Simulation summary

rSCAN run on chromium silicon tritelluride (CrSiTe₃), 2D sheet finished: IP = 5.3 eV
PBE+D3(BJ) run on BiSbSeTe₂ (R3m), 2D sheet, number of layers: 1 (remark: doubtful) finished: electron affinity (EA) = 4.3 eV
r²SCAN run on As₃Ga₅P₂(112̄0) slab (R3m), t_film = 4.0 Å finished: IP = 5.6 eV
BLYP run on fluorite-type cobalt disilicide, neutral Co interstitial, 24-atom host supercell, Co-rich regime (remark: doubtful: it includes the strain energy of another functional's geometry) finished: formation energy E_f = 0.9 eV
HSE06@PBE run on wurtzite zinc monosulfide(112̄0) slab (P6₃mc), t_film = 7.7 Å finished: electron affinity (EA) = 3.3 eV; vs measured: ZnS (phase not stated): electron affinity = 3.9 eV (300 K)
GGA-PBE run on Al₂As₄Ga₄PSb (C2) (remark: doubtful: it includes the strain energy of another functional's geometry) finished: enthalpy of formation = -0.3 eV atom⁻¹
GGA-PBEsol run on gallium monotelluride (GaTe), neutral Ga antisite on the Te site in a sheet, 36-atom simulation cell finished: thickness d from the bottommost to the topmost atom = 5.040 angstrom, mean outward NN displacement Δr around the defect = 0.063 angstrom, largest displacement of a host atom = 0.090 angstrom
r2SCAN+D3(BJ) run on Ba₃NNa(112̄0) slab (P6₃/mmc), t_film = 16.7 Å finished: density of states within about 0.2 eV of the Fermi energy = 0.743 states/eV per atom
GGA-PBEsol run on strontium gallium tantalate (Sr₂GaTaO₆) (P4/mcc) finished: conduction-band effective mass = 1.23 m_e
PBE0 run on BrClLi₂ (P4/mmm) (remark: doubtful: it includes the strain energy of another functional's geometry) finished: LiCl–LiBr mixing energy (Fm3̄m endmembers as reference) = 15.28 meV/atom
HSE run on AlF₅Fe (Immm) finished: largest atomic spin magnetic moment = 3.754 Bohr magnetons
PBEsol+D3 run on Ga6AsP3Sb2 (P1) finished: computed band-gap energy = 0.5 eV
GGA-PBEsol run on As₃GaIn₂(100) slab (Imm2), t_film = 4.2 Å finished: IP = 5.1 eV
HSE06@PBE run on 4H-stannic sulfide, 2D sheet, 3 ML finished: IP = 7.3 eV; vs measured: SnS2 (P-3m1): ionisation energy = 6.44 eV (single crystal, 300 K, slight surface contamination, possible band bending, XPS)
GGA-PBE run on HfWN2 (P-6m2) finished: enthalpy of formation = -0.8 eV atom⁻¹
GGA-PBEsol run on chromium(III) tantalate (CrTaO₄) (Cmmm), (010) facet, t_film = 9.8 Å finished: E_surf = 0.7 J/m²
LDA run on CdZn, (112̄0) slab, approximately 9 Å thick finished: computed band-gap energy = 0.0 eV
r2SCAN+D3(BJ) run on BiLaOS₂ (P4/nmm), 2D sheet, 2 ML (remark: doubtful: it includes the strain energy of another functional's geometry) finished: cleavage energy = 0.6 J/m²
LDA run on In4AlGaP6 (P1) (remark: doubtful: it includes the strain energy of another functional's geometry) finished: enthalpy of formation = -0.3 eV atom⁻¹
rev-vdW-DF2 run on HfSTe (P3m1), 2D sheet, number of layers: 1 finished: cleavage energy = 0.3 J/m²
SevenNet-l3i5 (machine-learned potential) run on CN₂Nb₃ (P6̄m2) finished: lowest ω_opt(Γ) (< 0 if imaginary) = 131.8 cm-1
HSE06@PBE run on chalcopyrite AgGaSe2 (I-42d), (110) surface, 6.4 Å film finished: electron affinity (EA) = 4.0 eV
revPBE run on GeSi₃Sn₂(100) slab (Imm2), H-terminated 6.2 Å slab finished: electron affinity (EA) = 3.5 eV
r²SCAN run on S₃SeZn₄ (Cm) finished: volume per atom = 20 Å³/atom